gas-phase dissociative electron attachment e⁻ + SiMe2(OMe)2 → SiMe(OMe)2⁻ + CH3 by PBE0-D3(BJ)//ωB97X-D3(BJ) (remark: not checked against measurements) => thermochemical threshold at 0 K 2.91 eV
amorphous Ga-Zn oxide (Ga:Zn = 2:1), H atom (neighbours Ga at 1.63 Å (which has 4 O), Zn at 1.66 Å (3 O); nearest O at 2.55 and 2.62 Å) at an O vacancy holding one H (charge 0; as H on metal; the missing O was bonded to 2 Ga and 1 Zn; nearest metals Zn at 1.8 Å, Ga at 1.8 Å, Ga at 2.4 Å, Ga at 3.0 Å and Ga at 3.3 Å) by HSE06 on r2SCAN geometries (remark: not checked against measurements; a learned potential made the glass; this form is never the stable one in HSE06) => ¹H isotropic hyperfine coupling constant 3.6 MHz, principal ¹H hyperfine coupling constant of least magnitude 2.2 MHz, principal hyperfine parameter A_ii of ¹H (second largest in magnitude) 2.9 MHz, principal value of A(¹H) with the largest magnitude 5.7 MHz
SbH2(NCO) → SbH(NCO) + H (gas phase) by PBE0-D3(BJ)//ωB97X-D3(BJ) (remark: not checked against measurements) => bond cleavage energy at 0 K 2.61 eV
one W atom on defective free-standing monolayer 1H-MoS2 (a single V_S in the upper face) under 6% biaxial tension by rev-vdW-DF2 on r2SCAN+rVV10 geometries (remark: not checked against measurements) => ΔE‡ for downward passage through the sheet, relative to the landing site on the upper face 1.21 eV, energy barrier for penetration through the sheet from below, measured from the landing site 1.21 eV
cubic ordered Mg0.5Zn0.5Ag in No. 225, cell and coordinates from the r²SCAN meta-GGA by r2SCAN + Boltzmann transport with a constant mean free path (remark: not checked against measurements) => three-axis average of the transverse orbital MR at a field-mean free path product of 100 T nm 0.79 %, three-axis average of the transverse orbital MR at a field-mean free path product of 1000 T nm 22 %, longitudinal orbital magnetoresistance Δρ/ρ at Bℓ = 100 T nm, averaged over three axes 0.27 %, longitudinal orbital magnetoresistance Δρ/ρ at Bℓ = 1000 T nm, averaged over three axes 9.6 %
a free-standing (-101) film of 8 cation layers cut from monoclinic (P21/c) Hf0.5Zr0.5O2, Hf and Zr in alternate planes, with 1 NH3 taken up on each face per 35 Å² cell by PBEsol on r2SCAN+rVV10 geometries (remark: not checked against measurements) => surface energy σ (mean of both faces, relative to the crystal and free NH3 at 0 K) 0.91 J/m2, ΔE vs. bulk m-phase (P21/c) and free NH3 at 0 K 248.2 meV per cation, total-energy change on adsorption per NH3 added to the pristine slab (negative if stabilizing) -1.082 eV
diamond cubic silicon, substitutional cadmium impurity, charge -1, spin 1/2, about Cs symmetry, nucleus: Si with 4 Si at 2.35 to 2.36 Å, 3.72 Å from the atom with the most spin by PBEsol on HSE06 geometries (remark: sensitive to the k-mesh) => spin density integrated over the atom's Voronoi cell 0.028 electrons
(10-10) surface of fluorinated wurtzite-type ZnO, 11.9 F atoms/nm², reaction Zn(N2H4)* + N2H4(g) → Zn(N2H4)2* at a top Zn atom (originally bonded to 4 F and 1 O), 1.34 nm² slab cell by rev-vdW-DF2//r2SCAN+rVV10 (remark: not checked against measurements; a state may be metastable; the surface is metastable, as it has a lower form) => ΔE of ligand uptake -1.38 eV
As-terminated In0.5Ga0.5As(001)/Al2O3 heterostructure, Al atom (bonded to 4 O at 1.77 to 1.78 Å; 4.5 Å into the amorphous Al2O3 from the interface) in a stack by HSE06 (remark: one small model of the interface; the alloy is an ordered stand-in) => q_Al (IAO, ground state) 1.34 e
SiO2 on 4H-SiC(0001) and (000-1), Si atom (bonded to 4 C at 1.79 to 1.92 Å; 1.8 Å from the defect's centre; 1.4 Å into the 4H-SiC from the interface at the C face (000-1) of 4H-SiC) at a C dangling bond (backed by three Si) (charge -1; 0.8 Å into the 4H-SiC from the interface at the C face (000-1) of 4H-SiC) in a stack by HSE06 (remark: one small model of the interface) => q_Si (IAO, ground state) 1.04 e
Au_5 on monolayer h-BN, most stable cluster geometry obtained, surface reaction not included by r2SCAN+rVV10 (remark: this method missed its lab check) => −E_form per atom of the adsorbed cluster, relative to isolated adatoms (positive = stable) 1.56 eV, adatom detachment energy (one atom, final state an isolated adatom) 1.67 eV, energy per atom relative to the bulk metal 1.72 eV, average binding energy per atom of the supported cluster, free-atom reference (positive = bound) 2.10 eV, binding energy relative to separate adsorbed clusters of 3 and 2 atoms (positive if bound) 1.65 eV
free-standing ZrO2 slab (parent phase: polar orthorhombic Pca21, orientation: (100), cation layers: 8), bulk P ∥ c, clean slab by r2SCAN+rVV10 (remark: not checked against measurements) => effective coordination number (ECN) in cation layer 1 from the surface, top and bottom averaged 4.8, effective coordination number (ECN) in cation layer 2 from the surface, top and bottom averaged 6.1, effective coordination number (ECN) in cation layer 3 from the surface, top and bottom averaged 6.5, effective coordination number (ECN) in cation layer 4 from the surface, top and bottom averaged 6.6
(NH2 + H)/AlN(10-10) at full coverage (one NH2 atop each surface Al, one H atop each surface N), band of the rock of CH3 bonded to N (mixed with the antisymmetric N-C stretch of CH3 bonded to N; the 2nd highest in wavenumber of 3 such; 10 modes per cell) at the reacting site after the step N-H* + Hf(NMe2)4 → N-Hf(NMe2)3* + HNMe2, 0.9 nm² per periodic cell by rev-vdW-DF2 (remark: the product may have lower forms) => intensity-weighted mean harmonic frequency 1095 1/cm
splitting of cyclo[CH2CH2CH2CHCHCH] into cyclohexa-1,3-diene and atomic hydrogen on molybdenum (321) (all species adsorbed), chd: 1,3-cyclohexadiene by harmonic transition-state theory on rev-vdW-DF2 (remark: this method missed its lab check on barriers) => log10 of the rate constant of the forward reaction in s⁻¹ at 200 °C 10.2, log10 of the rate constant of the forward reaction in s⁻¹ at 300 °C 10.7, log10 of the rate constant of the forward reaction in s⁻¹ at 400 °C 11.1, log10 of the reverse rate coefficient in s⁻¹ per surface site at 300 °C, for unit coverages of the reacting species 4.9
t-HfO2 (110) slab in vacuum (P42/nmc, 8 cation layers), Miller indices refer to a 3.6 × 3.6 × 5.2 Å cell, 2 O per 26 Å² cell on each surface replaced by 2 F each by one-shot HSE06 on r2SCAN+rVV10 orbitals and geometries (remark: not checked against measurements) => ΔE_bulk of the parent phase relative to the m-phase (P21/c) 155.5 meV per cation
orthorhombic Pt3Ta in No. 59, a < c < b by r2SCAN + Boltzmann transport with electron-phonon scattering (remark: this method missed its lab check) => electron-phonon resistivity at 295 K along [100] 25.3 micro-ohm cm, ρ_ph along the b axis at 295 K 27.7 micro-ohm cm, electron-phonon resistivity at 295 K along [001] 67.1 micro-ohm cm, 295 K lattice-scattering resistivity ρ_ph (harmonic mean over the three principal axes) 33.1 micro-ohm cm, λ_mfp at 295 K, from ρλ/ρ_e-ph 4.70 nm